First-principles data

* α-quartz silica, gallium-phosphorus pair (Ga<sub>Si</sub>–P<sub>Si</sub>), charge -1, spin 1/2, about C1 symmetry, nucleus: O with 2 Si at 1.62 Å, 4.13 Å from the atom with the most spin: HSE (remark: this charge is never the stable one) smallest-magnitude principal value of the ¹⁷O hyperfine tensor -3.77 MHz, ¹⁷O HFC principal value A<sub>ii</sub> (second largest in magnitude) -3.87 MHz, largest-magnitude principal value of the ¹⁷O hyperfine tensor -9.11 MHz, core correction A<sub>1c</sub> to the ¹⁷O Fermi-contact hyperfine coupling 1.24 MHz